Simulation summary

When the (100) surface plane of La5Ru3Al2 [I2_13, cubic] (terminated by 2 La over Ru) is calculated with r2SCAN, the work function is 2.72 eV.